Simulation summary

## lithium chromium selenide LiCrSe2 (space group P-3m1, No. 164), (10-10) facet, film 9.5 angstroms in thickness
DFT-PBEsol results
vacuum work function: 5.08 eV

## Ru2Co2NiAl5, (11-20) film, about 8 Å thick (on the ordered crystal's own axes), with Cu for the outermost Al
HISS results
remark: doubtful
vacuum work function: 4.44 eV

## Pd2AuAg2In2 (space group C2/m), (100) surface, 9.1 Å film
DFT (r2SCAN) results
vacuum work function: 4.16 eV

## ordered In0.25Ga0.75, (100) film, ~8 Å slab cut parallel to the {110} planes of the tetragonal parent structure
hybrid DFT (HSE06) results
vacuum work function: 4.17 eV

## intermetallic Au2SnBi (space group Pmmn, No. 59), (100) facet, film 4.4 angstroms in thickness
hybrid DFT (HSE06) results
remark: doubtful
vacuum work function: 4.16 eV

## LaPdIn2, (001) film, about 11 Å thick, with Sn for the outermost In
hybrid DFT (HSE06) results
vacuum work function: 4.30 eV

## Zr2HfSe3Te3 (space group Cm, No. 8), sheet, 1L
optB86b-vdW results
vacuum work function: 5.08 eV

## intermetallic Au2Ag (space group Cmcm, No. 63), (100) facet, film 8.2 angstroms in thickness
r2SCAN+D3(BJ) results
vacuum work function: 4.69 eV

## intermetallic Ta3W2Mo (space group P4/mmm, No. 123), (110) facet, film 6.8 angstroms in thickness
SCAN+rVV10 results
vacuum work function: 4.87 eV

## silver(III) oxide (space group Fdd2, No. 43), (110) facet, film 8.1 angstroms in thickness
DFT (r2SCAN) results
vacuum work function: 5.70 eV

## intermetallic ZrIn3, (100) film, around 11 angstroms thick, outermost indium swapped out for aluminum
hybrid DFT (HSE06) results
vacuum work function: 4.15 eV

## Nb2RhS6 (space group C2/m), sheet, 2 layers
HSE06+D3(BJ) results
remark: doubtful
vacuum work function: 6.30 eV

## Sr2Pd (space group Pnma), (001) surface, 19.3 Å film
r2SCAN+SOC results
vacuum work function: 2.52 eV

## intermetallic Zr4NiGa (space group P4/mcc, No. 124), (101) facet, film 8.2 angstroms in thickness
DFT-PBEsol results
vacuum work function: 3.70 eV

## Hf4GePN2 (space group P-6m2, No. 187), (11-20) facet, film 4.9 angstroms in thickness
hybrid DFT (HSE06) results
vacuum work function: 3.50 eV

## intermetallic MoRu2 (space group C2/m, No. 12), (110) facet, film 10.5 angstroms in thickness
DFT (r2SCAN) results
vacuum work function: 4.12 eV